First-principles data

| Formula | Space group | Case | Method | Remark | Hf-177 isotropic HFCC [MHz] | ¹⁷⁷Hf anisotropic hyperfine parameter b (A∥ = a + 2b) [MHz] |
|---|---|---|---|---|---|---|
| monoclinic HfO2 | P21/c | La on Hf's site next to S on O's site, charge 0, spin 1/2, on the O site with 3 Hf at a mean 2.08 Å, about C1 symmetry, nucleus: Hf with 6 O at 2.05 to 2.20 Å and 1 S at 2.49 Å, 2.49 Å from the atom with the most spin | PBEsol on HSE06 geometries | this charge is never the stable one; the isotropic part lacks core polarization | -9.29 | -0.44 |